At the TASK level, an O vacancy near the interface of amorphous ZrO2 on amorphous Al2O3 (5.4 Å into the amorphous ZrO2 from interface 1) (remark: one site in one model; a metastable level in HSE06; the glass itself may hold the carrier; a lower structure may be missing; the same calculation in HSE06 missed its lab check) shows an ε(+2/+1) − E_VBM, a-ZrO2 of 3.69 eV. According to TASK, interstitial O near the interface of amorphous ZrO2 on amorphous SiO2 (0.4 Å into the amorphous ZrO2 from interface 1, bonded to 1 O + 1 Zr at charge +2, bonded to 1 Si + 1 Zr at charge -2) (remark: one site in one model; one charge is only metastable; the glass itself may hold the carrier; includes a wider rearrangement of the stack; not converged with the cell's size; the same calculation in HSE06 missed its lab check) has an ε(+2/+1) − E_VBM, a-ZrO2 of -0.35 eV.